compound & functional & remark & copper vacancy migration barrier in the [1-10] direction [eV] & copper vacancy migration barrier in the [22-1] direction [eV] & diffusion barrier of the Cu self-interstitial along [1-10] [eV] & diffusion barrier of the Cu self-interstitial along [22-1] [eV] \\
\hline
self-diffusion along the symmetrical Σ9 (114)[1-10] tilt boundary in face-centered cubic copper & RPBE & the same calculation in r2SCAN missed its lab check & 0.24 & 0.52 & 0.30 & 0.43 \\